stibnite diantimony trisulfide [Pnma], phosphorus substitutional on sulfur (PS), Wyckoff 4c, CN = 3 (Sb), d_avg = 2.72 Å by DD-RSH-CAM => nearest-neighbour distance d_NN of P (neighbour: S), charge +5 2.11 Å, off-center displacement of P (charge state +5) 2.34 Å, nearest-neighbour distance d_NN of P (neighbour: Sb), charge -1 2.52 Å, off-center displacement of P (charge state -1) 0.08 Å